Computed values

Calculations on NbIr2Co (space group P4/mmm) with SCAN+rVV10 yield a DOS within ~0.2 eV of E_F of 0.413 states/eV per atom and an average electron speed at the Fermi level of 5.357 10⁵ m/s.
Calculations on Zr4CoNi3Ge4 (space group I-42m) with DFT-PBEsol yield a formation energy of -0.80 eV per atom.
With BEEF-vdW, we obtain for Ca3ZnO (space group Pm-3m) (+2% biaxial strain in the (110) plane) a DOS within ~0.2 eV of E_F of 0.617 states/eV per atom, an E_strained − E_unstrained of 5.038 meV per atom and an average in-plane stress (tensile positive) of 1.796 GPa.
With DFT-PBEsol, we obtain for Cd6TeS5 (space group No. 157) (remark: without LO-TO splitting) a highest Γ-point phonon frequency of 291 1/cm.
Calculations on IrAsTe (space group Pmn21) with MACE-MPA-0 (machine-learned potential) yield a bulk modulus B of 140 GPa.
With PET-OMAD-S (machine-learned potential), we obtain for Bi3In3ZrTe8 (space group R-3m) a bulk modulus B of 35 GPa.
With PET-OMat-S (machine-learned potential), we obtain for Zr12Al5GaN6 (space group No. 189) (remark: without LO-TO splitting) a highest Γ-point phonon frequency of 511 1/cm.
Calculations on FeCoSi (space group P63/mmc) with TPSS yield a net magnetic moment μ of 0.79 Bohr magnetons per atom.
Calculations on BeCdHg4Zn2Te8 (space group No. 8) with SG4 yield a computed band-gap energy of 0.00 eV.
Calculations on C10H6Cl2AuI4N2 (space group P-1) with vdW-DF-C09 (remark: doubtful: it includes the strain energy of another functional's geometry) yield a formation energy of 0.04 eV per atom.
Calculations on Mn2Pd3Ni (space group No. 12) with DFT-r2SCAN yield a unit-cell edge length a of 8.221 angstrom, a unit-cell parameter b of 3.997 angstrom, a c-axis lattice parameter of 5.337 angstrom, a ρ of 9.478 g/cc, an average distance from each atom to its closest neighbor of 2.635 angstrom and a ∠(a, c) of the conventional cell of 102.9 deg.
With PBEsol+D3(BJ), we obtain for CaAg2SnSe4 (space group No. 121) a computed band-gap energy of 0.56 eV.
With PBEsol+SOC, we obtain for Sc3Ag2 (space group I4/mmm) a DOS within ~0.2 eV of E_F of 1.269 states/eV per atom.
Calculations on CaV2O6 (space group No. 12) (uniaxial strain ∥ [010]: -0.5%) with DFT-HSE06 yield an average volume per atom of 15.1 Å³ per atom.
Calculations on NdAuIn3 (space group No. 107) with mBEEF yield a DOS within ~0.2 eV of E_F of 0.757 states/eV per atom, a spin polarization near the Fermi level of 61.65 % and a largest on-site spin moment of 3.254 Bohr magnetons.
Calculations on ZnN6 (space group No. 5) ((010) in-plane biaxial strain of +0.8%) with DFT-HSE06 yield a computed smallest valence-to-conduction band gap at the same k-point of 5.168 eV, a hole effective mass m_h* harmonically averaged over directions of 1.882 m₀, an E_strained − E_unstrained of 0.028 meV per atom and an average in-plane stress (tensile positive) of 0.233 GPa.